1. Y2BiO2 [I4/mmm]: r2SCAN imaginary part of the dielectric constant due to interband transitions at 3 eV 1.5, imaginary part of the dielectric constant due to interband transitions at 5 eV 8.3
2. MgCdS2 [Pmn21]: r2SCAN elastic stiffness constant C44 27.9 GPa, elastic stiffness constant C55 8.7 GPa, elastic stiffness constant C66 11.6 GPa